{"compound": "CdF2(111)", "system": "reaction CdI* + F* + SiI4(g) → CdI2* + SiFI3(g) at a top Cd atom (originally bonded to 7 F), 1.50 nm² cell", "method": "rev-vdW-DF2//r2SCAN+rVV10", "remark": "not checked against measurements; a state may be metastable", "ligand-uptake reaction energy [eV]": -1.53}
{"compound": "HfF4 (100) with one HfF4 unit added", "system": "reaction Hf(OCH3)3* + F* + Si(CH3)3(OCH3)(g) → Hf(OCH3)4* + SiF(CH3)3(g) at the added Hf atom (originally bonded to 6 F), A = 1.52 nm² per surface cell", "method": "ωB97M-V//r2SCAN+rVV10", "remark": "not checked against measurements", "ligand-uptake reaction energy [eV]": -0.24}
{"compound": "fluorinated (-111) facet of m-HfO2 carrying 18.3 F per square nanometre", "system": "reaction Hf(acnac)* + F* + Hacnac(g) → Hf(acnac)2* + HF(g) (acnac = 4-iminopent-2-en-2-olate) at a top Hf atom (originally bonded to 6 F; already out on the surface, 6.3 Å from its lattice site), with surface reconstruction, 1.31 nm² surface cell", "method": "r2SCAN+rVV10", "remark": "not checked against measurements; the surface has many rebuilt forms, and lower ones may exist; the surface is metastable, as it has a lower form", "ligand-uptake reaction energy [eV]": -0.79}
{"compound": "(111)-oriented bixbyite In2O3 with a clean surface", "system": "reaction In* + CH3OH(g) → In(OCH3)* + H* (on O) at a top In atom (originally bonded to 5 O), A = 1.78 nm² per surface cell", "method": "rev-vdW-DF2//r2SCAN+rVV10", "remark": "not checked against measurements; a state may be metastable", "ligand-uptake reaction energy [eV]": -1.37}
{"compound": "GaN(0001) with F:Ga(top) = 3:4", "system": "reaction Ga(NMe2)* + F* + HNMe2(g) → Ga(NMe2)2* + HF(g) at a top Ga atom (originally bonded to 3 N and 3 F), A = 1.40 nm² per surface cell", "method": "rev-vdW-DF2//r2SCAN+rVV10", "remark": "not checked against measurements; a state may be metastable; the polar slab has an unscreened field", "ligand-uptake reaction energy [eV]": 0.36}
{"compound": "defective α-AlF3(01-12) surface with one AlF3 added as an ad-unit", "system": "reaction Al(OH)2* + F* + H2O(g) → Al(OH)3* + HF(g) at the added Al atom (originally bonded to 5 F), A = 1.92 nm² per surface cell", "method": "RPBE//r2SCAN+rVV10", "remark": "not checked against measurements; a state is an ion pair, not a neutral adsorbed molecule", "ligand-uptake reaction energy [eV]": 0.15}
{"compound": "six-coordinated surface site of ScF3(100)", "system": "reaction Sc(PMe3)* + PMe3(g) → Sc(PMe3)2* at a top Sc atom (originally bonded to 6 F), A = 1.62 nm² per surface cell", "method": "RPBE//r2SCAN+rVV10", "remark": "not checked against measurements; a state may be metastable", "ligand-uptake reaction energy [eV]": 1.05}